Computed values

crystal, symmetry, theory, remark, formation energy [eV per atom], experiment
Si5Se7, C2/m, SOGGA11, -, -0.02, -
Ba3SrZn2P2Sb2, Pm, DFT-PBEsol, -, -0.89, -
Cu2Si, P-62m, r2SCAN+rVV10, -, 0.02, -
Zr2NbTiSi4, Pm, DFT-PBEsol, -, -0.87, -
Al2SSe2, Cc, RPA@r2SCAN, -, -1.19, -
Ti2FeIr2PdAl2, P-4m2, DFT-r2SCAN, -, -0.86, -
NiAsS4, C2/m, DFT (LDA), -, -0.29, -
In4S3, R-3m, PET-MAD-S 1.6 (machine-learned potential), -, -0.50, -
Hg3ZnTe4, R3m, vdW-DF-cx, -, -0.13, -
La8Se3S9, Pm, DFT-r2SCAN, -, -2.49, -
ScGa2AlO6, R-3, DFT-r2SCAN, -, -2.73, -
NaSbSe2, R-3m, DFT-PBEsol, -, -0.63, -
V3SnC2, P6_3/mmc, DFT-PBEsol, -, -0.47, -
ZrZn3, P6_3/mmc, DFT-PBEsol, -, -0.31, -
NbMoW10, P-1, DFT-r2SCAN, -, -0.02, -
Zr3ZnGa3Ge2, P-62m, OFR2, doubtful: it includes the strain energy of another functional's geometry, -0.46, -
Mg3CdO4, R-3m, DFT-PBEsol, -, -2.32, -
Rb2Li2SSe, P4mm, WC, -, -1.33, -
Ag2CuSn, Imm2, WC, doubtful: it includes the strain energy of another functional's geometry, 0.06, -
Sr2ZnAgP2, P-6m2, DFT-PBEsol, -, -0.71, -
HfPt2Ge3, Pm, DFT-r2SCAN, -, -0.35, -
Ti5MoSi2, P-4m2, DFT-PBEsol, -, -0.52, -
Mg2Cd4ZnSe7, R3m, PET-MAD-S 1.6+D3(BJ) (machine-learned potential), -, -0.95, -
NiAuTe, P4/nmm, DFT-r2SCAN, -, 0.04, -
BaIr2As2, I4/mmm, rev-vdW-DF2, -, -0.52, -
Cd2Zn2STe3, P3m1, DFT-PBEsol, -, -0.38, -
CdSnZn2Te4, C2/m, DFT-PBEsol, -, -0.23, -
ZrO2, P42/nmc, RPA@r2SCAN, doubtful: it includes the strain energy of another functional's geometry, -3.67, ZrO2 (phase not stated): formation enthalpy = -1097 kJ/mol (298 K)
Sr3CaAu, Pm-3m, vdW-DF-cx, -, -0.22, -
TiRh2Zn, Pmmm, DFT-PBEsol, -, -0.75, -
HfTa3Nb2C6, P3m1, vdW-DF3-opt2, -, -0.75, -
CaMgSn2O6, Imm2, MACE-MPA-0+D3(BJ) (machine-learned potential), -, -2.36, -